Simulation summary

At the MACE-MPA-0 (machine-learned potential) level, zinc blende germanium carbide (space group F-43m) shows a volume of 12 A^3/atom.
According to GGA-PBEsol, Si$_3$C$_5$ (space group P-43m) has a volume of 9 A^3/atom.
At the SevenNet-l3i5 (machine-learned potential) level, LuGaB$_4$ (space group Cmmm) shows a volume of 10 A^3/atom.
At the r²SCAN level, ScInN$_2$ (space group C2/m) shows a volume of 12 A^3/atom.